First-principles data

Crystal; Case; Functional; Remark; Absolute IR intensity A per cell (E-field perpendicular to the surface) [km/mol]
β-Si3N4(0001) (NH2: 6.0 nm⁻², NH: 6.0 nm⁻²); "band of the scissor of NH2 bonded to Si (mixed with the scissor of NH2 bonded to Hf; 3 modes per cell) at the reacting site before the step N-H* + N-Hf(NH2)3* → (N)2Hf(NH2)2* + NH3 (earlier: HfCl4 binds at N-H and loses Cl as HCl, then NH3 replaces the grafted group's Cl with NH2, releasing HCl (three times)), simulation cell of 1.5 nm²"; r²SCAN+rVV10; not checked against measurements; 66